Ta₄AlCsTe₄ [P4/m, No. 83] by r2SCAN+rVV10 => formation energy -0.58 eV/atom
AlZnPSe [R3m, No. 160] by r2SCAN+rVV10 => formation energy -0.76 eV/atom
Pd₂Co₄CuTe₁₂ [P-31m, No. 162] by r2SCAN+rVV10 => formation energy -0.22 eV/atom
Bi₂AlZr₄N₂ [P6₃/mmc, No. 194] by DFT (r2SCAN) => formation energy -1.04 eV/atom
Al₄SbAs₃ [P-43m, No. 215] by r2SCANh => formation energy -0.54 eV/atom
Hf2TaWC4 [P63/mmc] by DFT (r2SCAN) => formation energy -0.76 eV/atom
CuMgWMoO8 [P-1] by DFT (r2SCAN) => formation energy -2.14 eV/atom
WRaS₄ [I4₁/acd, No. 142] by DFT (r2SCAN) => formation energy -1.26 eV/atom
SnGa₄PdPa [I4/mmm, No. 139] by DFT (r2SCAN) => formation energy -0.41 eV/atom
Hf₂N₂Po [P4₂/nmc, No. 137] by r2SCANh => formation energy -1.57 eV/atom
Hf2TiSnO8 [P2] by r2SCAN+rVV10 => formation energy -3.25 eV/atom
TaGa₂SbO₈ [C2/c, No. 15] by DFT (r2SCAN) => formation energy -2.22 eV/atom
SnNi₂Zr₂ [P4/mbm, No. 127] by DFT (r2SCAN) => formation energy -0.59 eV/atom
Mo₁₁Ta₁₂MnO₄₈ [Fmmm, No. 69] by r2SCAN+U => formation energy -2.69 eV/atom
thiospinel Pt₂CuS₄ by DFT (r2SCAN) => formation energy -0.40 eV/atom
AuFeO₃ [Pnma, No. 62] by r2SCAN+U => formation energy -0.88 eV/atom